harmonic transition-state theory on rev-vdW-DF2 gives Ti(NH<sub>3</sub>)F<sub>4</sub>(ads) → TiF<sub>4</sub>(ads) + NH<sub>3</sub>(ads) on mixed-terminated (N/Ti) TiN(100) (remark: this method missed its lab check on barriers) a log10(k<sub>f</sub>/s⁻¹) at 200 °C of 0.3, a log10(k<sub>f</sub>/s⁻¹) at 300 °C of 2.5 and a log10(k<sub>f</sub>/s⁻¹) at 400 °C of 4.1.
HISS predicts that a Si dangling bond back-bonded to three O atoms near the SiO<sub>2</sub>/Si(110) interface (4.3 Å into the amorphous SiO2 from interface 2, total charge 0, reaction: Si• + H2 → Si-H + H) (remark: one path at one site in one model; the same calculation in HSE06 missed its lab check) has a transition-state energy, E<sub>TS</sub>, with the bare neutral dangling bond and H<sub>2</sub> in the gas phase as the energy zero of 0.58 eV and a total-energy change from separated reactants to separated products of 0.20 eV.